Computed values

When GeSi4C5 (space group R3m) is calculated with r2SCAN (remark: doubtful: it includes the strain energy of another functional's geometry), the E_form is -0.21 eV atom⁻¹.